DFT results

Within DFT-PBEsol, Fe4Cu3Pt2 (Imm2) (on the lattice of Fe4Pd3Pt2) is found to have a magnetic moment of 1.3 μB/atom. Within DFT-PBEsol, Rb$_{5}$LiSbAs (R3m) is found to have a formation energy of -0.4 eV/atom. ordered Hf$_{1.5}$Zr$_{0.5}$C (Pm) (uniaxial strain ∥ [010]: +2%) was studied in DFT-r2SCAN, where its longest distance from Zr to its first shell of neighbours equals 2.321 Å and its mean transverse strain equals -0.492 %. Within SevenNet-l3i5 (machine-learned potential), ordered MnIn$_{0.5}$Ga$_{0.5}$ (P4/mmm) is found to have a formation energy of 0.0 eV/atom.